DFT results

According to rSCAN, tetragonal tungsten trioxide in P4/ncc (remark: doubtful: it includes the strain energy of another functional's geometry) has an E − E(P1) of -46.03 meV per atom.

At the DFT (LDA) level, rock-salt HgTe in Fm-3m shows a density of states within about 0.2 eV of the Fermi energy of 0.548 states/eV per atom and a Fermi-surface average of vF of 9.061 10⁵ m/s.

At the PET-OMat-S (machine-learned potential) level, Ti6VC2N5 in R3m shows a bulk modulus B0 of 265 GPa.

According to DFT (LDA), K5AgTe3 in P-62m (remark: doubtful) has a harmonic average of the effective mass of holes over crystal directions of 2.489 m_e.